the surface reaction Mo(NH₃)Br₄(ads) → Mo(NH₃)Br₃(ads) + Br(ads) on the Mo/N-terminated (001) plane of β-Mo₂N was studied in rev-vdW-DF2 (remark: further bonds break past the saddle), where its Mo-Br bond length in the transition state (breaking bond) equals 2.99 Å, its imaginary frequency of the transition state (magnitude, rigid slab) equals 60 cm^-1, its net adsorbate charge at the transition state from Bader analysis equals -1.14 e and its ZPVE correction to the forward barrier height equals -0.02 eV.